adsorbate-free Ge(001)-(2×1), reaction C (second layer) + Ge (top layer) → C (top layer) + Ge (second layer) (direct exchange between the top two layers; the two bonded atoms swap places directly, with no adatom or vacancy to help), surface cell area 2.56 nm²
functional: HSE06-D3(BJ)//r²SCAN+rVV10
remark: not checked against measurements
reaction energy: -0.16 eV

CuH* + H* → Cu* + H₂* on Cu(111)
functional: RPBE//rev-vdW-DF2
remark: this method puts whole depositions too far uphill
reaction energy (each species adsorbed separately): -0.08 eV

Si₃₂P₄O₇₄ model of phosphosilicate glass with one phosphorus atom per eight silicon atoms, reaction P=O + H2O → P(OH)-OH of one molecule with one P=O bond, at one 1.45 Å bond picked for a low transition state and for a low product, with the attacked P bonded to 4 O, and the double bond's O to 1 P
functional: rev-vdW-DF2 on r²SCAN+rVV10 geometries
remark: the same calculation in r2SCAN+rVV10 missed its lab check on reaction energies; the glass is a bond-switching model
reaction energy (from the free gas and the empty glass, negative if favourable): -0.08 eV

β-Si3N4(0001) with 6.0 NH2 and 6.0 NH per nm², etch step (*N)2(*NH)Si(SH) + HF(g) → (*N)2SiF(SH) + *NH2 (HF breaking the Si-N back bond (to *NH)), 1.50 nm² cell
functional: rev-vdW-DF2//r²SCAN+rVV10
remark: not checked against measurements; other bonds change too
reaction energy (from the separated reactants to the product, at the best site found): 1.24 eV

the reaction cyclo[CCHCHCH(O)CHCH]* + O* → cyclo[CCCHCH(O)CHCH]* + OH* on Ru(10-15)
functional: RPBE//rev-vdW-DF2
remark: not checked against measurements
reaction energy (each species adsorbed separately): 0.40 eV

amorphous Hf2Si2O5N2, reaction Si-O + H2O → Si-OH + H-O of one molecule with one Si-O bond, at one 1.62 Å bond picked for a low transition state and for a low product, with the attacked Si bonded to 3 O and 1 N, and the leaving O to 2 Si at an angle of 132° to the bond
functional: r²SCAN+rVV10
remark: this method missed its lab check on reaction energies; a learned potential made the glass; other bonds change too; the search is unsure in glasses with a metal; includes a lasting rearrangement of the glass
reaction energy (from the free gas and the empty glass, negative if favourable): -1.12 eV

elementary step N₂H₄* → NH₂NH* + H* on Cl-covered Mo(110) with 8.9 preadsorbed Cl atoms per nm², 1.12 nm² surface supercell
functional: r²SCAN+rVV10//rev-vdW-DF2
remark: not checked against measurements; the layer rearranges into a higher form than its reference, and a lower one may exist
reaction energy (each species adsorbed separately): -0.70 eV

reaction of adsorbed Ti(CH₃CH(CH₂)CH₃)Cl₃ with adsorbed H to give adsorbed TiCl₃ and CH₃CH(CH₃)CH₃ on Al-terminated Al₃Ti(110)
functional: rev-vdW-DF2
remark: this method puts whole depositions too far uphill
reaction energy (each species adsorbed separately): -0.28 eV

*AlH(CH₃)₂Cl + *Rh(CO)₂ → *Al(CH₃)₂Cl + *RhH(CO)₂ on the mixed Al/Rh-terminated RhAl(110) surface
functional: optB88-vdW//rev-vdW-DF2
remark: this method puts whole depositions too far uphill; a bond is so stretched that an adsorbate may be little more than its pieces
reaction energy (each species adsorbed separately): 0.37 eV

OH-terminated amorphous HfO₂ (6.7 OH nm⁻²), reaction O-H* + HfCp2Cl2 → O-Hf(C5H5)2Cl* + HCl (HfCp2Cl2 = dichlorobis(cyclopentadienyl)hafnium) at a full inhibitor layer of acetylacetone (enol) (bound by Hacac + OH* → C5H7O2* + H2O; 3.3 per nm²), less one molecule per cell,, 1.19 nm² surface unit cell
functional: r²SCAN+rVV10
remark: not checked against measurements; a spectator ligand has slipped on or left its metal; one patch of a glass that a learned potential made
reaction energy (from the separated reactants to the separated products): 2.64 eV

*Mo(NH₂)Br₂ → *Mo(HBr)(NH)Br on β-Mo₂N(001) (Mo/N termination)
functional: rev-vdW-DF2
remark: this method puts whole depositions too far uphill; the program warned about an electronic state
reaction energy (each species adsorbed separately): 1.73 eV

OH-terminated amorphous SiO₂ (4.1 OH nm⁻²), reaction O-H* + SiMe3(NMe2) → O-SiMe3* + HNMe2 (SiMe3(NMe2) = (dimethylamino)trimethylsilane), 1.45 nm² surface unit cell
functional: HSE06-D3(BJ)//r²SCAN+rVV10
remark: not checked against measurements; one patch of a glass that a learned potential made; the slab has a lower form
reaction energy (from the separated reactants to the adsorbed products): -1.57 eV
reaction energy (from the separated reactants to the separated products): -1.00 eV
reaction energy (from the separated reactants to the separated products, with the surface annealed): -1.10 eV
desorption energy of the gaseous product: 0.58 eV

the reaction Al(EtCp)I* → Al(EtCp)* + I* on Al/Co-terminated CoAl(110)
functional: optB88-vdW//rev-vdW-DF2
remark: this method puts whole depositions too far uphill
reaction energy (each species adsorbed separately): -0.53 eV

Ni(CH₂CHCH₂)* → Ni* + CH₂CHCH₂* on the Al/Ni-terminated (110) surface of NiAl
functional: RPBE//rev-vdW-DF2
remark: this method puts whole depositions too far uphill
reaction energy (each species adsorbed separately): 1.08 eV

reaction N2* → 2 N* on N-terminated ε-TaN(10-11)
functional: rev-vdW-DF2
remark: not checked against measurements
reaction energy (each species adsorbed separately): -1.30 eV

SiFN(CH₃)₂_ads → SiN(CH₃)₂_ads + F_ads on silicon-terminated TiSi₂(111) with the C54 structure
functional: r²SCAN+rVV10//rev-vdW-DF2
remark: not checked against measurements
reaction energy (each species adsorbed separately): 0.52 eV